CaYGaSi (space group Amm2) by DFT-r2SCAN (remark: doubtful) => mean carrier speed at the Fermi energy 2.824 10⁵ m/s